Simulation summary

Calculations on trigonal ordered InSn0.5Si0.5O3 (P31m) with HLE16 yield a 193 nm extinction coefficient of 0.553, a static refractive index n(0) averaged over directions of 1.844 and an optical birefringence (extraordinary minus ordinary) of 0.147.
With DFT-PBEsol, we obtain for tetragonal YGe2TaO8 (I-4m2) a 193 nm extinction coefficient of 0.900 and a static refractive index n(0) averaged over directions of 2.125.
Calculations on rhombohedral Sr3TaNbO8 (R3m) with DFT-PBEsol (remark: doubtful: two programs disagree under PBEsol) yield a 193 nm extinction coefficient of 1.077.
With DFT-PBEsol, we obtain for K substituting for Sr (KSr) in cubic SrAu4In (F-43m) (25% K) a 193 nm extinction coefficient of 1.496.
Calculations on SiGeO4 (I-4) with DFT-PBEsol (remark: doubtful: two programs disagree under PBEsol) yield a 193 nm extinction coefficient of 0.424.
With DFT-PBEsol, we obtain for monoclinic RbAlS2 (C2/c) a 193 nm extinction coefficient of 1.572 and a static refractive index n(0) averaged over directions of 1.887.
Calculations on Zn substituting for Mg (site 2 of 2) in β-MgMoO4 (C2/m) (1 in 4) with DFT-r2SCAN (remark: doubtful: two programs disagree under PBEsol) yield a 193 nm extinction coefficient of 0.822.
Calculations on tetragonal ordered SrHf0.5Zr0.5O3 (P4/m) with DFT-PBEsol yield a 193 nm extinction coefficient of 1.083, a static refractive index n(0) averaged over directions of 2.136 and an optical birefringence (extraordinary minus ordinary) of 0.018.
Calculations on tetragonal ordered MgS0.75Te0.125Se0.125 (I-42m) with DFT-PBEsol yield a 193 nm extinction coefficient of 1.698, a static refractive index n(0) averaged over directions of 2.110 and an optical birefringence (extraordinary minus ordinary) of 0.001.
Calculations on Sc substituting for Ga (ScGa) in GaN (gallium(III) nitride) (1 in 18) with DFT-r2SCAN (remark: doubtful) yield a 193 nm extinction coefficient of 1.309.
Calculations on monoclinic ordered InGaTe1.5S1.5 (Cm) with r2SCAN+D3(BJ) (remark: doubtful) yield a 193 nm extinction coefficient of 2.246.
With DFT-PBEsol, we obtain for In2Sb4O8BrCl (I4/mmm) a 193 nm extinction coefficient of 1.882 and a static refractive index n(0) averaged over directions of 2.546.